Calculated properties

1. SbAs3Te6 (#11): r²SCAN+rVV10 electrons per atom (filled shells, As 4p) 3.0, band centre from the valence band top (filled shells, As 4p) -3.97 eV, electrons per atom (filled shells, Te 5s) 1.9, band centre from the valence band top (filled shells, Te 5s) -11.02 eV, electrons per atom (filled shells, Te 5p) 4.1, band centre from the valence band top (filled shells, Te 5p) -2.62 eV
2. Na2Ca3NpO6 (C2/m): r²SCAN electron mass (at 7° from [101]) 25 m_e, electron mass (along b) 43 m_e
3. CrSbSe3 (chromium antimony triselenide) (#62): r²SCAN+rVV10 hole mass (along a) 0.67 m_e, hole mass (along b) 0.68 m_e, hole mass (along c) 1.1 m_e
4. BaCuBe2F8 (#12): r²SCAN+U site moments (Cu) 0.83 μB
5. Ca2Pd2Pt2As3 (#119): r²SCAN bulk modulus 109 GPa
6. SrAgAuZn (#160): r²SCAN interband ε2 (3 eV) 3.2, interband ε2 (5 eV) 3.9
7. Gd2W4O15 (P21/c): r²SCAN electrons per atom (filled shells, Gd 5d) 1.1, band centre from the valence band top (filled shells, Gd 5d) -2.71 eV, electrons per atom (filled shells, Gd 4f) 7.0, band centre from the valence band top (filled shells, Gd 4f) -1.80 eV, electrons per atom (filled shells, W 5d) 3.1, band centre from the valence band top (filled shells, W 5d) -3.47 eV
8. WMo2Te6 (#156): r²SCAN+rVV10 shifted to the HSE06 gap refractive index at 589 nm (across c) 4.99, refractive index at 589 nm (along c) 3.79
9. La2Rh4In3 (Cmce): r²SCAN mean Bader basin volume (La) 21.5 Å³, mean Bader basin volume (Rh) 21.0 Å³, mean Bader basin volume (In) 19.4 Å³
10. KSbB2O6 (#9): r²SCAN elastic constant (C11) 73.2 GPa, elastic constant (C12) 35.0 GPa, elastic constant (C13) 76.6 GPa, elastic constant (C22) 172 GPa, elastic constant (C23) 20.7 GPa, elastic constant (C33) 117 GPa
11. Zr8O2N3 (#12): r²SCAN formation energy -1.80 eV per atom
12. Co2RhAl3 (#123): r²SCAN (remark: metallic, and in good metals electrons carry most of the heat) bulk over shear modulus 1.53, longitudinal sound speed 7.22 km/s, transverse sound speed 4.27 km/s, mean sound speed 4.73 km/s, Debye temperature 614 K, minimum lattice thermal conductivity 1.7 W/(m K)
13. Cd2TeS (#122): r²SCAN+rVV10 bulk modulus 52 GPa
14. HfZr2Mn9 (P3m1): r²SCAN volume 15.9 Å³ per atom
15. BaCuCrS3 (#63): HSE06 calculated band gap 0.81 eV
16. SrMgIn6 (#38): r²SCAN electrons per atom (filled shells, In 5s) 1.3, band centre from the Fermi level (filled shells, In 5s) -5.03 eV, electrons per atom (filled shells, In 5p) 2.1, band centre from the Fermi level (filled shells, In 5p) -2.70 eV
17. Cs2TlCoF6 (#71): r²SCAN+U shifted to the HSE06 gap refractive index at 589 nm (along a) 1.76, refractive index at 589 nm (along b) 1.76, refractive index at 589 nm (along c) 1.77
18. SnP2 (Pa-3): r²SCAN calculated band gap 0.00 eV
19. LaYNi4In2 (Pmm2): r²SCAN mean Bader basin volume (La) 21.7 Å³, mean Bader basin volume (Y) 16.1 Å³, mean Bader basin volume (Ni) 14.5 Å³, mean Bader basin volume (In) 25.9 Å³
20. Tl6TeO6 (#148): r²SCAN bulk modulus 33 GPa
21. CaLaSb4 (#65): r²SCAN+rVV10 interband ε2 (0.5 eV) 15, interband ε2 (0.75 eV) 30, interband ε2 (1 eV) 27, interband ε2 (1.25 eV) 12, interband ε2 (1.5 eV) 8.8, interband ε2 (2 eV) 8.2
22. Tl2Cr3Se6 (#12): r²SCAN formation energy -0.73 eV per atom
23. Y2RhSnSi (#12): r²SCAN (remark: metallic, and in good metals electrons carry most of the heat) bulk over shear modulus 1.68, longitudinal sound speed 5.09 km/s, transverse sound speed 2.93 km/s, mean sound speed 3.25 km/s, Debye temperature 347 K, minimum lattice thermal conductivity 0.78 W/(m K)
24. ZrNi4In (#216): r²SCAN states at the Fermi level per eV per atom of its element (Zr 4d) 0.51, states at the Fermi level per eV per atom of its element (Ni 3d) 0.76, states at the Fermi level per eV per atom of its element (In 5s) 0.027, states at the Fermi level per eV per atom of its element (In 5p) 0.58
25. Cs2NaCrO4 (#4): r²SCAN+U electron density of states mass 9.4 m_e, effective density of conduction states at 300 K 7.2e+20 per cm³, distance to the next conduction band of its spin 0.00 eV, distance to the conduction bottom of the other spin 0.82 eV, hole mass 16 m_e, hole density of states mass 7.7 m_e
26. MgTiPt2Bi2 (#122): r²SCAN electrons per atom (filled shells, Bi 6p) 3.8, band centre from the Fermi level (filled shells, Bi 6p) -3.65 eV
27. Fe7O8 (#2): HSE06 sizes of the largest moments within atomic spheres (Fe) 4.02 μB, sizes of the largest moments within atomic spheres (O) 0.10 μB
28. TlPbO2Br (#11): r²SCAN+rVV10 energy above hull 41 meV/atom, cohesive energy 3.51 eV/atom, density 8.26 g/cm³, formation energy with spin-orbit coupling -0.913 eV/atom
29. BaPd2In3 (#63): r²SCAN colour CIELAB (L*) 78, colour CIELAB (a*) 0.00, colour CIELAB (b*) 4, colour CIELAB (C*) 4
30. Ba2VH6 (#225): r²SCAN mean spins with what they induce (V) 3 μB
31. KAu3Si2 (C2/m): r²SCAN interband ε2 (3 eV) 13, interband ε2 (5 eV) 6.6
32. K2Li2PdO4 (#12): r²SCAN distance to the next valence band 0.00 eV